Simulation summary

RuCuAl (F-43m)
functional: TM
remark: doubtful: it includes the strain energy of another functional's geometry
enthalpy of formation: 0.32 eV per atom